r²SCAN+rVV10 run on cubic MgAg (110) on a TiO2 (101) (I41/amd) substrate (remark: this method failed a lab check: work of separation) finished: work of separation = 1.30 J/m²
r²SCAN with hybrid band edges run on amorphous Ti0.9Ta0.1O1.76N0.2 on GaN (remark: a learned potential made the glass; this method failed a lab check: barrier for electrons) finished: electron barrier = 0.443 eV
HSE06 with spin–orbit coupling run on AlxGa1−xAs (x = 0.3125)/In0.375Ga0.625As0.0625P0.9375, strained to GaAs (001) finished: electron barrier from the first layer into the second = -0.065 eV, hole barrier from the first layer into the second = 0.241 eV, computed first layer's gap = 1.718 eV, computed second layer's gap = 1.894 eV
r²SCAN+rVV10 with HSE06 band edges run on Cmc21 Si2N2O(110) on I-42m Zr3GeO8(001) finished: valence offset (film less substrate) = 1.45 eV, conduction offset (film less substrate) = 2.38 eV